Simulation summary

crystal & space group & system & theory & remark & result \\
\hline
wolframite InTaO4 & P2/c & Zn substituting for Ta, 1 in 4 & optB88-vdW & - & net magnetic moment of the simulation cell (spin only) 3 μB; maximum spin magnetic moment on a single atom 0.757 μB \\
Ba2CuSi2O7 & P-421m & Sb substituting for Si, 1 in 8 & PBEsol & - & net magnetic moment of the simulation cell (spin only) 3 μB; maximum spin magnetic moment on a single atom 0.552 μB \\
orthorhombic ordered In0.25Ga0.25Al0.5P & P222_1 & Si on the P site (next to 4 Al), 1 in every 16 substituted & PBEsol & doubtful & net magnetic moment of the simulation cell (spin only) 0.217 μB; maximum spin magnetic moment on a single atom 0.055 μB \\
orthorhombic NbBr2I2 & Immm & S on the Br site, 1 in every 12 substituted & r2SCAN+D3(BJ) & - & net magnetic moment of the simulation cell (spin only) 1 μB; maximum spin magnetic moment on a single atom 0.534 μB \\
monoclinic ordered In0.75Ga0.25As0.625Sb0.375 & Cm & neutral Sb monovacancy (site 1 of 3), 32 atoms per supercell & SOGGA11 & doubtful & net magnetic moment of the simulation cell (spin only) 0.018 μB; maximum spin magnetic moment on a single atom 0.003 μB \\
triclinic KIBr6 & P-1 & neutral interstitial H, 24 atoms per supercell & r2SCAN & - & net magnetic moment of the simulation cell (spin only) 1 μB; maximum spin magnetic moment on a single atom 0.431 μB \\
VPtSe4 & - & P on the Se site (site 3 of 4) in a sheet, 12.5% P-doped & PBEsol & doubtful: the moment doesn't fit the electron count, so bands are partly filled on this k-mesh & net magnetic moment of the simulation cell (spin only) 0.875 μB; maximum spin magnetic moment on a single atom 0.454 μB \\
tetragonal Mn2FePt3Ni6 & P4/mmm & Ge on the Ni site (next to 4 Mn, 4 Ni and 4 Pt), 1 in every 24 substituted & SOGGA & doubtful & net magnetic moment of the simulation cell (spin only) 56.24 μB \\
rock-salt MgSe & Fm-3m & Mn substituting for Mg, 1 in 27 & SCAN & - & net magnetic moment of the simulation cell (spin only) 5 μB; maximum spin magnetic moment on a single atom 4.446 μB \\
rhombohedral In7Te10 & R32 & Fe on the In site (site 1 of 3), 1 in every 14 substituted & r2SCAN & - & net magnetic moment of the simulation cell (spin only) 5 μB; maximum spin magnetic moment on a single atom 3.625 μB \\
cubic tricopper nitride & - & Mo on the Cu site, 1 in every 24 substituted & LDA & doubtful: the moment doesn't fit the electron count, so bands are partly filled on this k-mesh & net magnetic moment of the simulation cell (spin only) 1.159 μB; maximum spin magnetic moment on a single atom 0.871 μB \\
delta′-strontium metasilicate & - & In on the Si site (site 1 of 2), 1 in every 8 substituted & optB88-vdW & - & net magnetic moment of the simulation cell (spin only) 1.008 μB; maximum spin magnetic moment on a single atom 0.515 μB \\
antiferrodistortive strontium titanium trioxide & - & H on the Ti site, 1 in every 8 substituted & PBEsol & doubtful: the moment doesn't fit the electron count, so bands are partly filled on this k-mesh & net magnetic moment of the simulation cell (spin only) 1.655 μB; maximum spin magnetic moment on a single atom 0.240 μB \\
monoclinic Ni3Cu & C2/m & neutral Ni monovacancy (next to 4 Cu and 8 Ni), 36 atoms per supercell & PBEsol & doubtful & net magnetic moment of the simulation cell (spin only) 13.3 μB \\
tetragonal silver gallium disulfide & - & Pt on the Ag site, 12.5% Pt-doped & mBJ & - & net magnetic moment of the simulation cell (spin only) 1 μB; maximum spin magnetic moment on a single atom 0.585 μB \\
thortveitite (Sc2Si2O7) & C2/m & Pd substituting for Sc, 1 in 8 & SOGGA11 & - & net magnetic moment of the simulation cell (spin only) 0.999 μB; maximum spin magnetic moment on a single atom 0.618 μB \\
monoclinic CuCrGeS4 & C2/m & neutral S-on-Ge antisite defect, 28 atoms per supercell & PBEsol+U & - & net magnetic moment of the simulation cell (spin only) 0.000 μB; maximum spin magnetic moment on a single atom 3.127 μB \\
orthorhombic V2TiMoS8 & Pmm2 & Pb on the vanadium site (site 2 of 2), 1 in every 4 substituted & HISS & - & net magnetic moment of the simulation cell (spin only) 3.696 μB; maximum spin magnetic moment on a single atom 1.297 μB \\
zincblende cadmium(II) telluride & - & Si on the Te site, 6.25% Si-doped & r2SCAN & doubtful & net magnetic moment of the simulation cell (spin only) 0.250 μB; maximum spin magnetic moment on a single atom 0.034 μB \\
c-boron monoarsenide & - & Pd on the B site, 1 in every 27 substituted & HSE12s & doubtful & net magnetic moment of the simulation cell (spin only) 0.250 μB; maximum spin magnetic moment on a single atom 0.043 μB \\
orthorhombic Zr2TiGeO8 & C222 & neutral Zr monovacancy, 48 atoms per supercell & r2SCAN & - & net magnetic moment of the simulation cell (spin only) 4 μB; maximum spin magnetic moment on a single atom 0.545 μB \\
Pb2Cd2SnSe5 & C2/m & neutral Sn-on-Se antisite (next to 6 Pb), 30-atom cell & PBEsol & doubtful: the moment doesn't fit the electron count, so bands are partly filled on this k-mesh & net magnetic moment of the simulation cell (spin only) 0.715 μB; maximum spin magnetic moment on a single atom 0.068 μB \\
trigonal In2Al4P5As & P3m1 & neutral P monovacancy (site 5 of 5), 48 atoms per supercell & PBEsol & doubtful: the moment doesn't fit the electron count, so bands are partly filled on this k-mesh & net magnetic moment of the simulation cell (spin only) 0.556 μB; maximum spin magnetic moment on a single atom 0.047 μB \\
ilmenite cadmium metastannate & R-3 & Re on the Cd site, 1 in every 8 substituted & PBEsol & doubtful: the moment doesn't fit the electron count, so bands are partly filled on this k-mesh & net magnetic moment of the simulation cell (spin only) 2.568 μB; maximum spin magnetic moment on a single atom 1.494 μB \\
Ba4As2ClI & P2/m & neutral As interstitial, 32-atom cell & r2SCAN+rVV10 & - & net magnetic moment of the simulation cell (spin only) 1 μB; maximum spin magnetic moment on a single atom 0.263 μB \\
tetragonal yttrium vanadate & I4_1/amd & C on the O site, 1 in every 24 substituted & r2SCAN+rVV10 & - & net magnetic moment of the simulation cell (spin only) 2 μB; maximum spin magnetic moment on a single atom 0.908 μB \\
Mg3Zn4Se7 & R3m & As substituting for Se (site 7 of 7), 1 in 21 & PBEsol & - & net magnetic moment of the simulation cell (spin only) 1 μB; maximum spin magnetic moment on a single atom 0.365 μB \\
Mg8O2AsS5 & Cc & middle pair & r2SCAN+D3(BJ)-ATM & - & net magnetic moment of the simulation cell (spin only) 2 μB; maximum spin magnetic moment on a single atom 0.469 μB; pairwise interaction energy ΔE_int (positive = repulsive) -0.120 eV \\
hexagonal Na3Ca3AlSb4 & P6_3mc & Sc on the Ca site, 1 in every 12 substituted & PBEsol+SOC & doubtful: the moment doesn't fit the electron count, so bands are partly filled on this k-mesh & net magnetic moment of the simulation cell (spin only) 0.507 μB; maximum spin magnetic moment on a single atom 0.217 μB; largest orbital moment magnitude on any atom 0.006 μB \\
chalcopyrite AISe & - & W on the In site, 1 in every 8 substituted & r2SCAN+rVV10 & doubtful: the moment doesn't fit the electron count, so bands are partly filled on this k-mesh & net magnetic moment of the simulation cell (spin only) 1.22 μB; maximum spin magnetic moment on a single atom 0.782 μB \\
rocksalt burnt lime & Fm-3m & Sc on the Ca site, 1 in every 16 substituted & r2SCAN & doubtful: the moment doesn't fit the electron count, so bands are partly filled on this k-mesh & net magnetic moment of the simulation cell (spin only) 0.778 μB; maximum spin magnetic moment on a single atom 0.148 μB \\
tetragonal ordered In0.125Ga0.625Al0.25N & P-4m2 & Si on the N site (next to 1 Al and 3 Ga), 1 in every 16 substituted & r2SCAN+rVV10 & - & net magnetic moment of the simulation cell (spin only) 1 μB; maximum spin magnetic moment on a single atom 0.219 μB \\